Calculated properties

Crystal, Symmetry, System, Functional, Remark, Result
alpha-quartz SiO2, -, "pair made of a substitutional Al impurity at the Si site and a substitutional N impurity at the O site (Al_Si–N_O), charge 0, spin 1, about C1 symmetry, nucleus: O with 2 Si at 1.59 to 1.62 Å, 2.61 Å from the atom with the most spin", r2SCAN on HSE06 geometries, in a test radical the isotropic part was over 25% off the all-electron value, ¹⁷O A_iso -10.0 MHz; electron–nuclear dipolar coupling constant T for ¹⁷O (A∥ = A_iso + 2T) -3.21 MHz
monoclinic HfO2, P2_1/c, "substitutional La impurity at the Hf site (La_Hf), charge +2, spin 3/2, about C1 symmetry, nucleus: O with 3 Hf at 2.09 to 2.24 Å and 1 O at 2.31 Å, 5.25 Å from the atom with the most spin", PBEsol on HSE06 geometries, "a lower, rearranged state exists", ¹⁷O A_iso -10.1 MHz; electron–nuclear dipolar coupling constant T for ¹⁷O (A∥ = A_iso + 2T) -18.3 MHz; ¹⁷O quadrupolar coupling constant C_Q -5.44 MHz; local spin population from Voronoi analysis 0.363 electrons
monoclinic ZrO2, P21/c, "Fe on Zr's site, charge -1, spin 5/2, about C1 symmetry, nucleus: O with 2 Zr at 2.03 to 2.04 Å and 1 Fe at 2.05 Å, 2.05 Å from the atom with the most spin", HSE06, -, ¹⁷O A_iso -11.3 MHz; electron–nuclear dipolar coupling constant T for ¹⁷O (A∥ = A_iso + 2T) -3.54 MHz; ¹⁷O quadrupolar coupling constant C_Q -1.15 MHz; asymmetry parameter η 0.58; local spin population from Voronoi analysis 0.121 electrons; integrated s spin density inside the atomic PAW sphere 0.007 electrons
InGaZnO4, P2/m, "Mg on Zn's site next to interstitial F, Ga and Zn ordered in rows, charge 0, spin 1/2, about C1 symmetry, nucleus: O with 1 Ga at 1.81 Å, 1 Zn at 2.08 Å and 1 Mg at 2.18 Å, with the most spin", r2SCAN on HSE06 geometries, "a lower, rearranged state exists; in a test radical the isotropic part was over 25% off the all-electron value", ¹⁷O A_iso -79.7 MHz; electron–nuclear dipolar coupling constant T for ¹⁷O (A∥ = A_iso + 2T) -92.8 MHz